Simulation summary

crystal  space group  theory  result
CaLaZn2Ga2  P-3m1, #164  DFT (r2SCAN)  plasma frequency ωp 3.94 eV; root-mean-square Fermi velocity 5.55 ×10⁵ m/s; λ × ρ0 18.5 ×10⁻¹⁶ Ω m²; ħω_p,min 3.52 eV; largest principal value of ωp 4.67 eV; ρλ along the most favorable axis 13.7 ×10⁻¹⁶ Ω m²
BiFe2SnO6  P1, #1  r2SCAN+U  average atomic basin volume of bismuth from Bader analysis 17.1 Å^3; average atomic basin volume of iron from Bader analysis 8.9 Å^3; average atomic basin volume of tin from Bader analysis 10.6 Å^3; average atomic basin volume of oxygen from Bader analysis 12.9 Å^3
Ca3Si2  P4/mbm  DFT (r2SCAN)  B0 45 GPa
C4H3Cl4O4Rb  P-1  r2SCAN+rVV10  pressure derivative of the band gap -29.8 meV/GPa; calculated V(dE_g/dV) 0.39 eV; calculated direct-gap volume deformation potential aV 0.09 eV; bulk modulus (K) 13.1 GPa